crystal	symmetry	functional	remark	result
Zn2Ti2O5	P21/m	r²SCAN+U	the magnetic order is undecided	magnetization M 0.22 μ_B/atom
monoclinic Mo₃Te₅ (molybdenum telluride)	C2/m, No. 12	r²SCAN+rVV10	-	volume per atom 25.4 A^3/atom
CuNiF6	P-1	r²SCAN+U	-	formation enthalpy -1.74 eV/atom
monoclinic Ba₃Y₂P₄ (barium yttrium phosphide)	P2₁/m, No. 11	r2SCAN	-	formation enthalpy -1.44 eV/atom